First-principles data

r2SCAN+rVV10 run on hydroxylated α-quartz SiO2(0001) (9.7 geminal silanols/nm²), etch step (*O)2SiF2 + H2S(g) → (*O)SiF2(SH) + *OH (H2S breaking the Si-O back bond), cell area 1.44 nm² (remark: charges from the smooth valence density) finished: transition-state Bader charge q of the reacting oxygen atom = -1.52 e, transition-state Bader charge q of the reacting silicon atom = 3.17 e, transition-state Bader charge q of the reacting sulfur atom = -0.41 e, transition-state Bader charge q of the reacting hydrogen atom = 0.41 e
r2SCAN+rVV10 run on amorphous Al2O3 surface bearing 7.2 OH groups per nm², reaction [CH3O3S]* + Mo(CO)6 → [CH3O3S]Mo(CO)5* + CO at a full inhibitor layer of methanesulfonic acid (bound by MeSO3H + OH* → CH3SO3* + H2O; 3.6 per nm²), less one molecule per cell,, surface cell area 1.11 nm² (remark: one patch of a glass that a learned potential made; the slab has a lower form) finished: transition-state Bader charge of the reacting O atom = -1.41 e, transition-state Bader charge of the reacting Mo atom = 1.46 e, transition-state Bader charge of the reacting C atom = 1.17 e